{"compound": "AuPt3Sr4As4", "space_group": "Pmm2", "method": "DFT (PBE)", "a [Å]": 4.337, "cell parameter along the b axis [Å]": 9.041, "lattice parameter c [Å]": 7.535}